{"compound": "gaseous CuH", "system": "name: copper monohydride", "method": "ωB97M-V//ωB97X-D3(BJ)", "Cu(4s) character of the attached electron's orbital at the anion's equilibrium geometry [%]": 47, "H(1s) character of the attached electron's orbital at the anion's equilibrium geometry [%]": 23, "excess-electron MO fraction outside the free atoms' occupied AO shells (optimized anion) [%]": 27, "RMS orbital radius of the additional electron in the relaxed negative ion [Å]": 2.6}
{"compound": "gaseous [CuH]2", "system": "name: copper monohydride dimer", "method": "ωB97M-V//ωB97X-D3(BJ)", "Cu(4s) character of the attached electron's orbital at the anion's equilibrium geometry [%]": 71, "H(1s) character of the attached electron's orbital at the anion's equilibrium geometry [%]": 14, "excess-electron MO fraction outside the free atoms' occupied AO shells (optimized anion) [%]": 11, "RMS orbital radius of the additional electron in the relaxed negative ion [Å]": 2.3}
{"compound": "gaseous CuMe", "system": "name: methylcopper", "method": "ωB97M-V//ωB97X-D3(BJ)", "Cu(4s) character of the attached electron's orbital at the anion's equilibrium geometry [%]": 58, "C(2p) character of the attached electron's orbital at the anion's equilibrium geometry [%]": 13, "C(2s) character of the attached electron's orbital at the anion's equilibrium geometry [%]": 4, "Cu(3d) character of the attached electron's orbital at the anion's equilibrium geometry [%]": 4, "excess-electron MO fraction outside the free atoms' occupied AO shells (optimized anion) [%]": 21, "RMS orbital radius of the additional electron in the relaxed negative ion [Å]": 2.9}
{"compound": "gaseous Cu(dmap)", "system": "name: (1-dimethylamino-2-propoxo)copper", "method": "ωB97M-V//ωB97X-D3(BJ)", "Cu(4s) character of the attached electron's orbital at the anion's equilibrium geometry [%]": 71, "O(2p) character of the attached electron's orbital at the anion's equilibrium geometry [%]": 4, "excess-electron MO fraction outside the free atoms' occupied AO shells (optimized anion) [%]": 17, "RMS orbital radius of the additional electron in the relaxed negative ion [Å]": 2.5}